Calculated properties

LDA run on Ag2Li3F5 in I4/mmm, under an applied pressure of 1.5 GPa (remark: doubtful) finished: density of states within about 0.2 eV of the Fermi level = 0.212 states/eV per atom
PBEsol run on ordered WGe0.5Si1.5 in Amm2 (remark: doubtful: the k-mesh, or the interpolation on it, may be too coarse) finished: density of states within about 0.2 eV of the Fermi level = 0.126 states/eV per atom
PBE run on Y3TlZnP4 in P-43m, uniaxially strained by -0.8% along [111] finished: electron effective mass = 0.67 m_e
PET-OMat-S (machine-learned potential) run on CdCo2O3 in I-4m2 (remark: not the ground state) finished: shear modulus (Hill average) = 26.18 GPa, Young's modulus (Hill average) = 72.97 GPa, elastic constant C11 = 169.9 GPa, elastic constant C12 = 77.60 GPa, elastic constant C13 = 104.8 GPa, elastic constant C33 = 122.5 GPa
PBE run on Co2Cu in P-3m1 (remark: doubtful: it includes the strain energy of another functional's geometry) finished: formation energy = 0.10 eV/atom
GFN1-xTB (tight binding) run on ordered Ge0.25Si0.75 in C2/m finished: lowest optical phonon at the zone centre (negative if imaginary) = 78.05 cm⁻¹
HSE06@PBE run on ordered Sn0.25Ge0.75O2 in P2, uniaxially strained by -2% along [001] finished: calculated smallest direct gap = 3.550 eV
r2SCAN run on MnFeCoNi9 in Amm2 finished: density of states within about 0.4 eV of the Fermi level = 0.729 states/eV per atom, spin polarisation near the Fermi level = -60.67 %, largest spin moment on one atom = 3.607 μB
r2SCAN run on rutile GeO2 in P42/mnm, started as Pnnm finished: calculated smallest direct gap = 1.774 eV [observed: band gap 4.68 eV (rutile)]
PBEsol run on ordered Hf0.5Ti0.5Ta0.5Nb0.5N2 in P2/m finished: density of states within about 0.2 eV of the Fermi level = 0.380 states/eV per atom
WC run on W3VO8 in C2/m finished: density of states within about 0.4 eV of the Fermi level = 0.436 states/eV per atom
PBE0 run on wurtzite manganese selenide (remark: not the ground state) finished: largest spin moment on one atom = 4.556 μB
EAM (force field) run on L12 TaCo3 in Pm-3m, -1.5% biaxial strain in the (110) plane finished: energy relative to the unstrained cell = 6.534 meV/atom, mean in-plane stress, positive in tension = -5.683 GPa
WC+SOC run on TiTaN in Cmmm, +5.4% shear strain between [100] and [001] finished: density of states within about 0.2 eV of the Fermi level = 0.564 states/eV per atom
PBE+D3(BJ) run on indium sulfide in R-3m, +1.5% (0001) biaxial strain finished: lattice constant a = 3.867 Å, lattice constant c = 26.01 Å, density = 4.820 g/cm³, mean distance to the nearest neighbour = 2.598 Å, shortest distance from In to its first shell of neighbours = 2.536 Å, longest distance from In to its first shell of neighbours = 2.846 Å [observed: unstrained In2S3 (I41/amd): density 4.63 g/cm³]
PBE run on PbHgSSe in P3m1 finished: volume = 33.5 Å³/atom